First-principles data

When the scandium uranium sulfide ScUS4 (C2/m) is calculated with r2SCAN+rVV10, the electron band mass is 7.10 m₀.